We ran binary-encounter-Bethe (BEB) theory on Hartree-Fock orbitals with an ωB97M-V threshold on gaseous Co(SiH3)(CO)3 (name: tricarbonyl(silyl)cobalt) (remark: not checked against measurements; its ionization threshold is unsure; Hartree-Fock's electronic state may differ from DFT's) and found that its total electron-impact ionization cross section at 50 eV is 12.2 Å², its total electron-impact ionization cross section at 70 eV is 13.6 Å², its total electron-impact ionization cross section at 100 eV is 14.0 Å², its total electron-impact ionization cross section at 200 eV is 12.3 Å², its total electron-impact ionization cross section at 500 eV is 7.86 Å² and its total electron-impact ionization cross section at 1000 eV is 4.95 Å².